Simulation summary

1. amorphous mixed oxide of indium, gallium and zinc in the atomic proportions 3:2:1, O atom (bonded to 2 In and 1 Ga; 2.72 Å from the defect) at an O vacancy (charge +2; the missing O was bonded to 1 In and 2 Ga; nearest metals In at 2.3 Å, Ga at 2.3 Å, Ga at 2.4 Å, In at 2.9 Å and In at 3.4 Å): LAK on r²SCAN geometries (remark: such values missed their lab check; a learned potential made the glass; includes a lasting rearrangement of the glass) quadrupole coupling C_Q of ¹⁷O 5.17 MHz
2. a-Ga-Zn-O (cation ratio Ga:Zn = 2:1), O atom (bonded to 2 Ga and 1 Zn; 3.26 Å from the defect) at an O vacancy (charge +2; the missing O was bonded to 2 Ga and 1 Zn; nearest metals Ga at 1.9 Å, Ga at 2.0 Å, Zn at 2.0 Å, Zn at 3.2 Å and Ga at 3.3 Å): LAK on r²SCAN geometries (remark: such values missed their lab check; a learned potential made the glass; includes a lasting rearrangement of the glass) quadrupole coupling C_Q of ¹⁷O 4.46 MHz
3. a-In-Ga-O (cation ratio In:Ga = 1:2), O atom (bonded to 2 In and 1 Ga; 3.54 Å from the defect) at interstitial H (charge -1; as H on metal; nearest metals In at 1.9 Å, In at 2.0 Å, Ga at 3.2 Å, Ga at 3.2 Å and In at 3.5 Å): r²SCAN (remark: such values missed their lab check; a learned potential made the glass; usually not the lowest form at this charge; includes a lasting rearrangement of the glass) quadrupole coupling C_Q of ¹⁷O 5.07 MHz, field-gradient asymmetry η 0.27
4. a-In-Ga-O (cation ratio In:Ga = 1:5), O atom (bonded to 2 In and 1 Ga; 3.09 Å from the defect) at an O vacancy holding two H (charge +2; as one H on metal and a hydroxyl; the missing O was bonded to 3 Ga; nearest metals Ga at 1.9 Å, Ga at 1.9 Å, Ga at 3.1 Å, Ga at 3.8 Å and Ga at 3.9 Å): LAK on r²SCAN geometries (remark: such values missed their lab check; a learned potential made the glass) quadrupole coupling C_Q of ¹⁷O 4.65 MHz
5. amorphous mixed oxide of indium, gallium and zinc in the atomic proportions 1:4:1, O atom (bonded to 2 Ga and 1 Zn; 3.48 Å from the defect) at interstitial H (charge +1; as a hydroxyl; nearest metals Ga at 2.3 Å, Ga at 2.6 Å, In at 2.7 Å, Zn at 3.0 Å and Ga at 3.2 Å): HSE06 on r²SCAN geometries (remark: such values missed their lab check; a learned potential made the glass) quadrupole coupling C_Q of ¹⁷O 5.09 MHz
6. amorphous InGaZnO4 quenched at 3 K/ps, O atom (bonded to 1 In, 1 Ga and 1 Zn; to 1 In, 1 Ga and 2 Zn without the defect; 3.72 Å from the defect) at an O vacancy (charge +2; the missing O was bonded to 1 In, 1 Ga and 1 Zn; nearest metals In at 2.1 Å, Ga at 2.4 Å, Zn at 2.7 Å, Ga at 3.6 Å and Ga at 3.7 Å): LAK on r²SCAN geometries (remark: such values missed their lab check; a learned potential made the glass; includes a lasting rearrangement of the glass) quadrupole coupling C_Q of ¹⁷O 3.93 MHz
7. amorphous Ga-Zn oxide (Ga:Zn = 5:1), O atom (bonded to 3 Ga; 2.81 Å from the defect) at interstitial H (charge -1; as a hydroxyl; nearest metals Ga at 2.4 Å, Zn at 2.5 Å, Zn at 2.5 Å, Ga at 2.6 Å and Ga at 2.7 Å): LAK on r²SCAN geometries (remark: such values missed their lab check; a learned potential made the glass; metals trap two of the electrons; includes a lasting rearrangement of the glass) quadrupole coupling C_Q of ¹⁷O 5.48 MHz
8. amorphous In-Ga oxide (In:Ga = 1:1), O atom (bonded to 2 In and 1 Ga; 2.75 Å from the defect) at an O vacancy holding one H (charge +1; as H on metal; the missing O was bonded to 2 In and 1 Ga; nearest metals Ga at 1.7 Å, In at 2.2 Å, In at 2.3 Å, In at 3.6 Å and In at 3.7 Å): LAK on r²SCAN geometries (remark: such values missed their lab check; a learned potential made the glass) quadrupole coupling C_Q of ¹⁷O 5.53 MHz
9. amorphous In-Ga oxide (In:Ga = 2:1), O atom (of a hydroxyl; neighbours Ga at 1.90 Å (which has 5 O), In at 2.08 Å (5 O); H at 0.987 Å; 0.99 Å from the defect) at interstitial H (charge +1; as a hydroxyl; nearest metals Ga at 2.5 Å, In at 2.7 Å, In at 2.8 Å, Ga at 3.1 Å and In at 3.1 Å): HSE06 on r²SCAN geometries (remark: such values missed their lab check; a learned potential made the glass; includes a lasting rearrangement of the glass) quadrupole coupling C_Q of ¹⁷O 7.38 MHz, field-gradient asymmetry η 0.63
10. amorphous mixed oxide of indium, gallium and zinc in the atomic proportions 2:3:1, O atom (bonded to 2 Ga and 1 Zn at 1.82 to 2.02 Å), quenched, defect-free, sample ID 7: LAK on r²SCAN geometries (remark: such values missed their lab check; a learned potential made the glass) quadrupole coupling C_Q of ¹⁷O 5.59 MHz
11. amorphous In-Zn oxide (In:Zn = 1:3), O atom (bonded to 1 In and 3 Zn at 1.89 to 2.11 Å), defect-free, quenched sample 6: r²SCAN with semicore states (remark: such values missed their lab check; a learned potential made the glass; the sign means little, as η is near 1) quadrupole coupling C_Q of ¹⁷O 2.16 MHz
12. amorphous mixed oxide of indium, gallium and zinc in the atomic proportions 1:2:1, O atom (bonded to 1 In and 2 Ga at 1.85 to 2.20 Å), quenched, defect-free, sample ID 6: r²SCAN with semicore states (remark: such values missed their lab check; a learned potential made the glass) quadrupole coupling C_Q of ¹⁷O 2.89 MHz
13. a-In-Zn-O (cation ratio In:Zn = 1:2), O atom (bonded to 2 In and 1 Zn at 2.02 to 2.12 Å), quenched, defect-free, sample ID 6: LAK on r²SCAN geometries (remark: such values missed their lab check; a learned potential made the glass) quadrupole coupling C_Q of ¹⁷O 4.15 MHz
14. amorphous mixed oxide of indium, gallium and zinc in the atomic proportions 3:1:1, O atom (bonded to 1 In, 1 Ga and 1 Zn; 3.92 Å from the defect) at an O vacancy holding one H (charge -1; as H on metal; the missing O was bonded to 2 In and 2 Zn; nearest metals Zn at 1.7 Å, Zn at 1.9 Å, In at 2.4 Å, Zn at 2.5 Å and Ga at 3.2 Å): HSE06 on r²SCAN geometries (remark: such values missed their lab check; a learned potential made the glass; it may ionize in a larger cell; metals trap two of the electrons, and in HSE06 such forms are almost never as stable as charge +1; includes a lasting rearrangement of the glass) quadrupole coupling C_Q of ¹⁷O -3.96 MHz
15. a-Ga-Zn-O (cation ratio Ga:Zn = 1:1), O atom (bonded to 1 Ga and 2 Zn; 3.05 Å from the defect) at an O vacancy (charge 0; the missing O was bonded to 1 Ga and 3 Zn; nearest metals Zn at 1.6 Å, Ga at 1.6 Å, Zn at 1.8 Å, Ga at 3.0 Å and Zn at 3.0 Å): HSE06 on r²SCAN geometries (remark: such values missed their lab check; a learned potential made the glass) quadrupole coupling C_Q of ¹⁷O 3.47 MHz
16. amorphous mixed oxide of indium, gallium and zinc in the atomic proportions 10:1:1, O atom (bonded to 4 In at 2.13 to 2.30 Å), quenched, defect-free, sample ID 6: LAK on r²SCAN geometries (remark: such values missed their lab check; a learned potential made the glass) quadrupole coupling C_Q of ¹⁷O -1.27 MHz